Computed values

## the aqueous equilibrium [WO2(OH)2(H2O)2] + C6H6O2 ⇌ [WO(C6H4O2)(OH)2(H2O)] + 2 H2O, ligand, in any protonation state: catecholate
PBE0-D3(BJ)/SMD//B3LYP-D4 with no outer waters results
remark: not checked against measurements, and ωB97M-V/SMD's mean absolute error on binding constants is 8.1 log units
logarithmic equilibrium constant log K at 25 °C: 4.3